Calculated properties

| Formula | Symmetry | System | Theory | Minimum eigenvalue of the G0W0 electron effective mass tensor [m_0] | G0W0 electron effective mass along the heaviest direction [m_0] | Assured m*_DOS,e (G₀W₀) [m_0] | G₀W₀ conduction-band complexity factor | Assured electron complexity factor (G0W0) |
|---|---|---|---|---|---|---|---|---|
| Ag1 As1 In2 S2 | Cc | start: r²SCAN, carriers: electrons | G0W0 from r2SCAN | 0.10 | 0.12 | 0.11 | 0.9 | 0.9 |
| CdZn3O4 | P3m1 | start: HSE06, carriers: electrons | G0W0 from HSE06 | 0.20 | 0.23 | 0.21 | 1 | 1 |
| ordered InSe0.75S0.25 | R3m | start: r²SCAN, carriers: electrons | G0W0 from r2SCAN | 0.14 | 0.16 | 0.15 | 1 | 1 |